{"compound": "BP (F-43m) with 3.12% of the P atoms replaced by Ge (1.3×10²¹ cm⁻³)", "system": "periodic dopants in charge state q = 0, undoped lattice parameters from r2SCAN, w/o SOC", "method": "HSE06 on r²SCAN geometries", "remark": "not checked against measurements", "impurity scattering potential for holes (rms matrix element times cell volume) at q = 0.69 Å⁻¹ and 0.43 eV from the valence band edge [eV Å³]": 79}